First-principles data

Crystal	Space group	System	Functional	Remark	²⁹Si Fermi contact term [MHz]	²⁹Si dipolar hyperfine coupling T (A∥ = a_iso + 2T) [MHz]
4H-silicon carbide	-	V(C)–Sc(Si) center, 4H polytype, charge -2, spin 1/2, on the hexagonal site of C and the quasi-cubic site of Si, about Cs symmetry, nucleus: Si with 4 C at 1.88 to 1.89 Å, 5.15 Å from the atom with the most spin, mean of 2 alike	HSE06 hybrid DFT	the isotropic part lacks core polarization	-33.2	-3.36
β-silicon nitride	-	Os(Si), charge -1, spin 1/2, about Cs symmetry, nucleus: Si with 4 N at 1.67 to 1.73 Å, 3.15 Å from the atom with the most spin	DD-PBE0 on HSE06 geometries	the isotropic part lacks core polarization	-11.6	-1.41
HfSiO4	I41/amd	La on Hf's site next to interstitial H, charge -1, spin 1/2, about C1 symmetry, nucleus: Si with 4 O at 1.62 to 1.64 Å, 1.87 Å from the atom with the most spin	r2SCAN on HSE06 geometries	this charge is never the stable one; the isotropic part lacks core polarization	28.7	-1.32
diamond cubic silicon	-	Mn(i)–Au(Si) center, charge +1, spin 3/2, about C3v symmetry, nucleus: Si with 4 Si at 2.35 to 2.42 Å and 1 Mn at 2.77 Å, 2.77 Å from the atom with the most spin, mean of 3 alike	HSE06 hybrid DFT	may be spin-contaminated; sensitive to the k-mesh; the isotropic part lacks core polarization	-5.29	-1.39